Simulation summary

Formula  Case  Theory  ΔE_mix vs. isostructural 2D MoSeTe and 2D MoSeS [meV atom⁻¹]
Mo4Se4Te3S  freestanding sheet  SevenNet-l3i5 (machine-learned potential)  -3.512